DFT results

a-InGaZnO₄ model prepared by cooling at 270 K/ps, O atom (bonded to 2 In and 2 Zn at 1.87 to 2.22 Å), no defects, quench #3
functional: HSE06 on r2SCAN geometries
remark: such values missed their lab check; a learned potential made the glass
¹⁷O C_Q: -1.90 MHz